Simulation summary

rearranged form of bare β-Ga2O3(010), then modified (O replaced by 2 Cl: 0.7 per nm²), recoil ejection of Cl from the surface, outermost surface Cl, 2-fold coordinated to Ga, one run after a 5.854 eV kick straight out along the normal, lateral cell area 1.37 nm², 0 K
functional: r2SCAN molecular dynamics
kinetic energy of Cl along the surface normal at t = 98.21 fs: 1.06 eV